First-principles data

DFT-r2SCAN gives Ir2MoWO10 (Cm) an electronic DOS in a window of about ±0.4 eV centered on the Fermi energy of 0.272 states/eV per atom.
DFT-PBEsol gives a neutral Mn vacancy (next to 4 Fe and 8 Mn) in Mn5Fe3 (I4/mmm) (32-atom cell) an electronic DOS in a window of about ±0.4 eV centered on the Fermi energy of 1.569 states/eV per atom, a DOS spin polarization near E_F of -0.04 %, a net spin magnetic moment per cell of 0.104 Bohr magnetons and a largest on-site spin moment of 0.045 Bohr magnetons.
DFT (LDA) gives a neutral molybdenum vacancy defect in ZrMoN2 (P-6m2) (32-atom cell) an electronic DOS in a window of about ±0.4 eV centered on the Fermi energy of 0.426 states/eV per atom.
rev-vdW-DF2 predicts that a neutral selenium vacancy defect (site 5 of 5) in Nb2W2Se5Te3 (P3m1) (36-atom cell) has an electronic DOS in a window of about ±0.4 eV centered on the Fermi energy of 0.428 states/eV per atom.
DFT-r2SCAN gives a vanadium atom occupying a titanium lattice site (site 1 of 2) in ordered Zr0.4Ti0.6N (R-3m) (1 in 12) an electronic DOS in a window of about ±0.4 eV centered on the Fermi energy of 0.387 states/eV per atom.
rev-vdW-DF2 predicts that a scandium atom occupying a niobium lattice site in NbMoSe3Te (P3m1) (1 in 4) (remark: doubtful: the average over energy may be far from the value at the Fermi level itself, and can even change the other way) has an electronic DOS in a window of about ±0.4 eV centered on the Fermi energy of 0.405 states/eV per atom.
PW91 gives FeAg (P4/mmm) an electronic DOS in a window of about ±0.4 eV centered on the Fermi energy of 0.887 states/eV per atom, a DOS spin polarization near E_F of -65.82 %, a largest on-site spin moment of 2.827 Bohr magnetons, an orientationally averaged unscreened plasma frequency of 6.723 eV, an unscreened plasma energy in the basal plane of 6.685 eV and a free-carrier plasma energy in the c direction of 6.798 eV.
WC predicts that Fe6Co5Ni (Pmmm) has an electronic DOS in a window of about ±0.4 eV centered on the Fermi energy of 0.973 states/eV per atom, a DOS spin polarization near E_F of -66.82 % and a largest on-site spin moment of 2.723 Bohr magnetons.
GFN1-xTB (tight binding) predicts that B substituting for C (site 2 of 3) in Si5C3Ge2 (Cm) (11.1% B) has an electronic DOS in a window of about ±0.4 eV centered on the Fermi energy of 0.088 states/eV per atom.
DFT-r2SCAN predicts that ScTaC2 (R-3m) has an electronic DOS in a window of about ±0.4 eV centered on the Fermi energy of 0.137 states/eV per atom.
DFT-PBEsol gives Li3TlSe3 (Pm-3m) (remark: doubtful) an electronic DOS in a window of about ±0.4 eV centered on the Fermi energy of 0.245 states/eV per atom.
DFT-r2SCAN predicts that a neutral antimony vacancy defect in Cr3Si-type Nb3Sb (32-atom cell) has an electronic DOS in a window of about ±0.4 eV centered on the Fermi energy of 0.881 states/eV per atom.